Calculated properties

rhombohedral HgMg6Se3Te4 (space group R3m, no. 160) / DFT-HSE06 / calculated band gap 1.58 eV
tetragonal CaInNY2 (space group P4/mmm, no. 123) / DFT-PBEsol / calculated band gap 0.00 eV
rhombohedral S2ScTl (space group R-3m, no. 166) / DFT-PBEsol / Debye temperature Θ_D from the average sound velocity 280.7 K
tetragonal InLuO8P2 (space group I-4m2, no. 119) / DFT-r2SCAN / electron effective mass 0.51 m0
Heusler Co2FeSn (space group Fm-3m) / PBEsol+DMFT / largest long-lived d-shell local moment in the paramagnetic state 2.642 μB / largest unscreened (instantaneous) d-shell local moment 2.810 μB
MgGa2GeN4 (space group I-4) / DFT-PBEsol / incompressibility 173 GPa
trigonal CaMg7O8 (space group P3m1, no. 156) / DFT-PBEsol / total (electronic + ionic) dielectric constant 6.6
tetragonal AlB3N4 (space group P-4m2, no. 115), biaxially strained by +3.6% in the (001) plane / DFT-r2SCAN / calculated smallest direct gap 3.569 eV
tetragonal IrRu2Sc3 (space group P4/mmm, no. 123) / DFT-PBEsol / Poisson's ratio from the Hill-averaged bulk and shear moduli 0.316 / polycrystalline longitudinal sound velocity 5.302 km/s / polycrystalline transverse sound velocity 2.751 km/s / Debye temperature Θ_D from the average sound velocity 364.2 K
monoclinic CdMgSSe (space group Cm, no. 8) / WC / calculated smallest direct gap 1.524 eV
L12 Pd3V / DFT-HSE06 / electronic density of states near the Fermi level (within about 0.2 eV) 0.708 states/eV per atom / spin polarization around the Fermi energy 35.17 % / maximum local spin moment 2.197 μB
trigonal HfIr2Sc2 (space group P-3m1, no. 164) / BLYP / V/N 20.6 Å^3/atom
tetragonal NPdSc3 (space group I4/mcm, no. 140) / DFT-PBEsol / V/N 16.2 Å^3/atom
monoclinic BeCdSe2 (space group Cm, no. 8), at 1.5 GPa / r2SCAN+D3(BJ)-ATM / relative permittivity ε_r (electronic contribution, averaged over directions) 6.165 / polarization-averaged long-wavelength refractive index 2.483
ScZrRh2 (space group Fm-3m) / DFT-PBEsol (remark: without LO-TO splitting) / highest phonon wavenumber at q = 0 (without LO–TO splitting) 246 cm⁻¹
tetragonal CoNiZn2 (space group P4/mmm, no. 123) / TM / formation energy from the elements -0.15 eV/atom
GaMoO4F (space group P4/nmm), at 12 GPa / HSE12s / calculated band gap 5.05 eV
Au2S2IBr (space group P1) / PET-MAD-S 1.6+D3(BJ) (machine-learned potential) / highest zone-center phonon frequency of the computed cell 411.0 cm⁻¹ / enthalpy of mixing ΔH_mix from the P-1 end members AuSBr and AuSI -2.738 meV/atom
monoclinic BeMg2S3 (space group Cc, no. 9) / r2SCAN+D3(BJ)-ATM / V/N 19.4 Å^3/atom
tetragonal ordered Na0.5K1.5S (space group P-4m2, no. 115) / DFT-PBEsol / formation energy from the elements -1.05 eV/atom
rhombohedral Al2As7Ga2In3 (space group R3m, no. 160), at the lattice parameters of In3Ga2Al2Sb7 / PET-OMAD-S+D3(BJ) (machine-learned potential) (remark: without LO-TO splitting) / highest phonon wavenumber at q = 0 (without LO–TO splitting) 299 cm⁻¹
Pt3RhCu2Al6 (space group I4mm) / r2SCAN+SOC / V/N 13.7 Å^3/atom
CdSnBiSb (space group Cm) / HISS / electronic density of states near the Fermi level (within about 0.4 eV) 0.185 states/eV per atom
Ba2Al2O5 (space group I-42m) / DD-RSH-CAM / calculated band gap 5.99 eV
1T-HfSe2 (space group P-3m1), +0.8% uniaxial strain along [1-100] / PET-MAD-S 1.6+D3(BJ) (machine-learned potential) / V/N 25.2 Å^3/atom
monoclinic AcLaS2Se2Tl2 (space group P2/m, no. 10), +0.75% [010]/[100] shear strain / DFT-PBEsol (remark: without LO-TO splitting) / highest phonon wavenumber at q = 0 (without LO–TO splitting) 223 cm⁻¹
Cs3TaS2Se2 (space group Fmm2), -1% biaxial strain in the (001) plane / DFT-PBEsol / V/N 37.0 Å^3/atom
orthorhombic Co4RhTa3 (space group Cmmm, no. 65) / r2SCAN+rVV10 (remark: doubtful: the cell and its end members may not have kept one structure) / enthalpy of mixing ΔH_mix from the Cmmm end members Ta3Rh5 and Ta3Co5 8.694 meV/atom
tetragonal AgInY6Zn4 (space group I4/mmm, no. 139) / DFT-r2SCAN (remark: without LO-TO splitting) / highest phonon wavenumber at q = 0 (without LO–TO splitting) 176 cm⁻¹
trigonal Mo4NbW (space group P-3m1, no. 164) / PET-OMat-S (machine-learned potential) / formation energy from the elements -0.05 eV/atom
trigonal HfRu2Sc2 (space group P-3m1, no. 164) / DFT-r2SCAN / lowest Γ-point phonon frequency excluding acoustic modes (imaginary reported as negative) 121.9 cm⁻¹
InAl4P4As (space group R3m), -2% uniaxial strain along [1-100] / DFT-PBEsol / lowest Γ-point phonon frequency excluding acoustic modes (imaginary reported as negative) 46.67 cm⁻¹ / relative permittivity ε_r (electronic contribution, averaged over directions) 8.970 / polarization-averaged long-wavelength refractive index 2.995